Task: estimate the rev-vdW-DF2//PBE0-D3(BJ) result for the gas-phase reaction Cu(iPr-amd) → CuH + CH3CH(CH3)NC(CH3)NC(CH3)CH3 (iPr-amd: N,N'-diisopropylacetamidinate) (remark: not checked against measurements).
Answer: ΔH_298K of reaction 106.3 kJ/mol

Q: What does scalar-relativistic CCSD(T) give for the isolated neutral C–Te diatomic system (for the lowest-energy unrestricted determinant found) (remark: unlike r2SCAN's)?
A: The net number of unpaired electrons at 1 Å is 0.00.

Q: What does RPBE on r2SCAN geometries give for one impact of a neutral 5 eV Cl atom on (2×1)-reconstructed silicon (100) surface with one fluorine atom bonded to each dimer atom (incident along the normal, on a line that passes 1.31 Å from Si 2.5 Å below the top and 0.63 Å from Si 3.9 Å below the top, slab at 0 K) (remark: not checked against measurements; one trajectory, not a mean)?
A: The lasting energy change (of the relaxed slab holding the Cl and whatever left it, at rest, over the untouched slab and the free projectile) is -1.59 eV.

Task: estimate the harmonic transition-state theory on RPBE//rev-vdW-DF2 result for the decomposition of surface-bound CH$_{2}$ to surface-bound CH and H on Ir(111) with 3.9 coadsorbed C atoms per nm² (surface cell area 1.03 nm²) (remark: an adsorbed state may be short-lived; the search may have missed a lower arrangement of the layer).
Answer: lg(k$_{fwd}$/s⁻¹) at 200 °C 12.9, lg(k$_{fwd}$/s⁻¹) at 300 °C 12.9 and lg(k$_{fwd}$/s⁻¹) at 400 °C 12.9

Task: estimate the PBEsol result for interstitial H neighboring a substitutional C dopant in diamond-cubic germanium [#227] (at the measured lattice, charge -1, C3v symmetry, local vibrational mode: the 2nd highest of 4, a bend or wag of H across its bond to C, 2-fold degenerate).
Answer: ω$_{harm}$ (64-site cell, 1 k-point) 1001 cm-1

Task: estimate the CCSD(T)//ωB97X-D3(BJ) result for the gas-phase electron-impact dissociative ionization OsF + e⁻ → Os⁺ + F + 2e⁻ (remark: not checked against measurements; includes a large, rough spin-orbit shift).
Answer: reaction threshold energy from thermochemistry at 0 K 12.58 eV

Task: estimate the transition-state theory on r2SCAN+rVV10 result for (cyclopentadienyl)tris(dimethylamido)hafnium adsorbed on a full inhibitor layer of diethyl sulfide (bound by Et2S → C4H9S* + ½ H2; 2.7 per nm²) on clean (111) surface of copper (1.48 nm² supercell) (remark: not checked against measurements; with estimated vibrations).
Answer: log10 of the rate constant for non-dissociative desorption in s⁻¹ at 150 °C 11.6

Q: What does HSE06 on r2SCAN+rVV10 geometries give for wurtzite Al0.67Sc0.33N with La on 16.7% of the cation sites ((0001) film at -1% biaxial strain, one quasi-random Al24Sc16La8N48 cell, lowest unconstrained path found for polarization reversal in 48 formula units) (remark: not checked against measurements)?
A: The barrier height for polarization switching is 31.7 meV per formula unit.

Task: estimate the HISS result for a V_O + NH complex near the a-Al$_{2}$O$_{3}$/a-InGaZnO$_{4}$ interface (5.1 Å into the a-Al$_{2}$O$_{3}$ from interface 1) (remark: one site in one model; not checked against measurements).
Answer: NH binding energy (positive = bound) vs. the free radical, charge state 0 before and after 7.08 eV

Q: What does r2SCAN with semicore states give for an O atom (bonded to 2 In and 1 Ga at 1.81 to 2.17 Å) in low-density a-InGaZnO$_{4}$ (ρ = 5.53 g/cm³) (sample 6, generated by quenching, no defect introduced) (remark: such values missed their lab check; a learned potential made the glass)?
A: The ¹⁷O C_Q is 4.88 MHz.

Q: What does r²SCAN give for TlCu$_{4}$S$_{3}$ [#123] (DFT-r2SCAN optimised crystal structure)?
A: The ballistic-limit conductance per cross-sectional area, current crossing the (001) plane is 0.134 ×10¹⁵ S/m², the ballistic-limit conductance per cross-sectional area, current crossing the (100) plane is 0.328 ×10¹⁵ S/m², the ballistic-limit conductance per cross-sectional area, current crossing the (110) plane is 0.295 ×10¹⁵ S/m², the ballistic-limit conductance per cross-sectional area, current crossing the (101) plane is 0.308 ×10¹⁵ S/m² and the ballistic-limit conductance per cross-sectional area, current crossing the (111) plane is 0.287 ×10¹⁵ S/m².

Task: estimate the HSE06 on r2SCAN geometries result for an O atom (bonded to 1 In and 3 Zn; 3.68 Å from the defect) at interstitial H (charge +1; as a hydroxyl; nearest metals Zn at 2.4 Å, Zn at 2.6 Å, Zn at 2.6 Å, In at 2.7 Å and Zn at 2.8 Å) in amorphous oxide of In and Zn in the atomic ratio 1:2 (remark: such values missed their lab check; a learned potential made the glass).
Answer: ¹⁷O C_Q 2.19 MHz

Task: estimate the DD-RSH-CAM result for Cr substituting for Zn in zinc-blende ZnSe (remark: less sure for a partly filled d or f shell; this method missed its lab check).
Answer: transition level ε(+1/0) measured from the VBM 0.41 eV, transition level ε(+1/0) measured down from the CBM 2.67 eV, transition level ε(0/-1) measured from the VBM 2.78 eV and transition level ε(0/-1) measured down from the CBM 0.30 eV
Experiment gives ZnSe (F-43m) a defect level above the valence band of 0.44 eV (for Cr, single donor (0/+)), a defect level above the valence band of 0.46 eV (for Cr, donor (0/+), substitutional on cation site), a defect level above the valence band of 2.1 eV (for Cr, acceptor (-/0), substitutional on cation site) and a defect level above the valence band of 2.26 eV (for Cr, acceptor (-/0), substitutional on cation site).

Task: estimate the r2SCAN-D4//ωB97X-D3(BJ) result for the gas-phase dissociative ionization e⁻ + CF2ClI → CF2Cl + I⁺ + 2 e⁻.
Answer: reaction threshold energy from thermochemistry at 0 K 12.33 eV

Q: What does transition-state theory on rev-vdW-DF2//r2SCAN+rVV10 give for the reaction O-H* + MoO2Cl2 → O-MoO2Cl* + HCl at a full inhibitor layer of dichlorodimethylsilane (bound by SiMe2Cl2 + H* → SiC2H6Cl* + HCl; 3.6 per nm²) on amorphous Al$_{2}$O$_{3}$ with 7.2×10¹⁴ OH/cm² (1.11 nm² supercell, gas pressure 10 Pa) (remark: not checked against measurements; one patch of a glass that a learned potential made; the slab has a lower form; with estimated vibrations)?
A: The log₁₀ of the net reaction rate per surface site (s⁻¹) at 250 °C, side reactions ignored is -22.8, the log₁₀ of the net reaction rate per surface site (s⁻¹) at 400 °C, side reactions ignored is -17.8 and the log₁₀ of the net reaction rate per surface site (s⁻¹) at 550 °C, side reactions ignored is -14.5.

Task: estimate the transition-state theory on optB88-vdW//r2SCAN+rVV10 result for H2 adsorbed on amorphous Si3N4 with 4.3 NH2 and 4.3 NH per nm², carrying the product of Mo(C6H6)2 → Mo(C6H6)* + C6H6 (1.16 nm² supercell, gas pressure 10 Pa) (remark: not checked against measurements; includes a rearrangement of the surface; one patch of a glass that a learned potential made; the adsorbed molecule has a nearly broken bond; the precursor's own reaction is doubtful; the slab has a lower form).
Answer: log₁₀ of the equilibrium fractional surface coverage of the undissociated molecule at 250 °C, reactions excluded -10.0

Q: What does r2SCAN+rVV10 give for Mo(CO)6 adsorbed on a full inhibitor layer of hexanethiol (bound by HexSH → C6H13S* + ½ H2; 6.1 per nm²) on clean (110) surface of tungsten (1.48 nm² supercell) (remark: not checked against measurements)?
A: The energy of molecular adsorption, with negative values meaning bound is -0.28 eV.

Task: estimate the r2SCAN+rVV10 result for one Cl2 molecule in OSG (SiCOH) with one methyl group per three Si atoms (modeled as Si$_{30}$C$_{10}$O$_{55}$H$_{30}$) (at rest in the lowest-energy site of one cell, centered 2.81 Å from the nearest atom of the pristine glass, shortest contact Cl–H 2.78 Å) (remark: the glass is a bond-switching model).
Answer: net AIM charge on the molecule -0.02 e, molecular bond distance d$_{mol}$ 1.995 Å, largest atomic displacement u$_{max}$ (glass atoms only) 0.13 Å and strain energy stored in the glass 0.01 eV

Task: estimate the RPBE//rev-vdW-DF2 result for atomic Cl adsorbed on Al/Sc-terminated Al3Sc(111) precovered with 8.6 Cl per nm² (surface cell area 1.16 nm²) (remark: the same calculation in rev-vdW-DF2 missed its lab check on clean surfaces).
Answer: adsorption energy ΔE$_{ads}$ (exothermic negative) -2.70 eV and E$_{ads}$ − E$_{ads}$(clean surface), positive if weaker 0.82 eV

Q: What does r2SCAN with semicore states give for a Zn atom (bonded to 4 O at 1.92 to 2.03 Å) (the lower in coupling of 2 such) in amorphous In-Zn oxide (In:Zn = 1:3) (defect-free, quenched sample 3) (remark: such values missed their lab check; a learned potential made the glass)?
A: The nuclear quadrupole coupling constant C_Q of ⁶⁷Zn is 22.2 MHz.

Q: What does ωB97M-V//ωB97X-D3(BJ) give for gaseous V(OMe) (name: methoxovanadium)?
A: The V 4s AO contribution to the excess-electron MO (optimized anion) is 77 %, the fraction of the excess-electron orbital not spanned by the occupied free-atom shells at the anion equilibrium geometry is 18 % and the r.m.s. radius of the attached electron's orbital in the geometry-optimised anion is 2.7 Å.

Task: estimate the r2SCAN ΔSCF on r2SCAN+rVV10 geometries result for an O atom (in CF2O; bonded to C, and to Si of the surface) of reacted COF2 (turned into CHF2O2 (with OH from the slab, on Si)) on α-cristobalite SiO$_{2}$(101) slab with single (Q3) silanols at a coverage of 4.9 nm⁻² (coverage 0.61 × 10¹⁴ cm⁻²) (remark: not checked against measurements; other products may be lower).
Answer: O 1s core-electron binding energy shift (ΔCEBE) relative to O bound to C in an isolated COF$_{2}$ molecule -1.66 eV, O 1s initial-state shift vs. C-bound O in COF$_{2}$(g) -0.07 eV and O 1s core-level shift minus its initial-state part, relative to O bonded to C in gas-phase COF$_{2}$ -1.59 eV

Q: What does r²SCAN give for F segregant at the Σ3 (111)[1$\bar{1}$0] STGB in bcc Mo (1 solute atom per 0.69 nm²) (remark: only its sign was checked against measurements)?
A: The Rice-Wang ΔW$_{sep}$ per solute, most favorable free-surface site on either side of the fracture (< 0 embrittling) is -3.03 eV and the solute-induced change in work of separation, with the solute at its most stable site on either fracture surface is -0.71 J/m2.

Task: estimate the r²SCAN result for ScNi2In [Fm-3m] (r2SCAN structure).
Answer: ⟨v$_{F}$⟩ 5.39 ×10⁵ m/s

Task: estimate the ωB97M-V//ωB97X-D3(BJ) result for the gas-phase dissociative ionization e⁻ + TiH(NHMe)3 → Ti(NHMe)3 + H⁺ + 2 e⁻ (remark: not checked against measurements).
Answer: reaction threshold energy from thermochemistry at 0 K 16.12 eV

Task: estimate the PBEsol on r2SCAN+rVV10 geometries result for a free-standing (-111) film of 6 cation layers cut from monoclinic (P21/c) Hf0.5Zr0.5O2 (Hf and Zr in alternate planes, bare, doped with 2 Gd for Hf and 1 O vacancy per 44 Å² cell, dopants in the outermost cation layer) (remark: not checked against measurements).
Answer: ΔE$_{sol}$ (host + bixbyite Gd$_{2}$O$_{3}$ → doped host + monoclinic HfO$_{2}$) -0.392 eV per Gd and doping-induced change in the vacuum level difference (dopant-side surface minus opposite surface) -1.11 eV

Task: estimate the HSE06 result for the tetragonal polymorph of ZrO$_{2}$ (P42/nmc) with tellurium replacing 12.5% of the host cations (stress-free, Zr$_{28}$Te$_{4}$O$_{64}$ SQS supercell, one configuration) (remark: not checked against measurements; the tetragonal cell is distorted, and is tetragonal only on average; the cell is held, and may deform if free).
Answer: orientationally averaged ε$_{∞}$ 4.77

Task: estimate the LDA result for TiO$_{2}$ in its rutile form ((101) film at 0% biaxial strain, space group P42/mnm, the ideal rutile cell's axes) (remark: the same calculation in r2SCAN+rVV10 missed its lab check; r2SCAN+rVV10 missed a lab check of how strain shifts anatase's soft mode; undoped rutile TiO2 comes out much too soft).
Answer: polar soft-mode frequency ω$_{SM}$ along a 130 cm-1, frequency of the soft mode polarized along b 129 cm-1, soft-mode wavenumber along c 123 cm-1, fraction of the a-axis ionic permittivity due to the soft mode 0.97, relative contribution of the soft mode to the lattice dielectric constant along b 0.97 and ratio of the soft-mode dielectric strength to the ionic permittivity along c 1

Q: What does DD-r2SCAN give for interstitial H neighboring a vacancy on the O sublattice in sinoite (disilicon dinitride oxide) (most stable configuration of each charge state) (remark: not checked against measurements)?
A: The transition level ε(-1/-2) measured from the VBM is 7.43 eV, the pressure coefficient of ε(-1/-2) − E$_{V}$ is 33 meV/GPa and the pressure coefficient of the (-1/-2) transition level relative to the conduction band, as depth below the CBM is 30 meV/GPa.

Task: estimate the PBE0-D3(BJ)//ωB97X-D3(BJ) result for the gas-phase insertion IrCl3 + SiH2 → Ir(SiH2Cl)Cl2 (remark: the same calculation in ωB97M-V missed its lab check on transition metals' reaction enthalpies; strong spin-orbit coupling is left out).
Answer: 298 K reaction enthalpy -420.8 kJ/mol

Q: What does harmonic transition-state theory on optB88-vdW//rev-vdW-DF2 give for the surface reaction Al(N(CH$_{3}$)$_{2}$)3(ads) + IrF$_{6}$(ads) → Al(N(CH$_{3}$)$_{2}$)3F(ads) + IrF$_{5}$(ads) on Al/Ir-terminated IrAl(110) (remark: the same calculation in rev-vdW-DF2 missed its lab check on barriers; the surface itself rearranges; only an estimate, as no saddle converged)?
A: The log10(k$_{f}$/s⁻¹) at 200 °C, per site at unit coverages is 12.1, the log10(k$_{f}$/s⁻¹) at 300 °C, per site at unit coverages is 12.0 and the log10(k$_{f}$/s⁻¹) at 400 °C, per site at unit coverages is 12.0.

Task: estimate the RPBE result for a single Cu adatom on fcc Co(111) (remark: the same calculation in r2SCAN+rVV10 missed its lab check on barriers).
Answer: lowest-barrier direction's hop activation energy 0.063 eV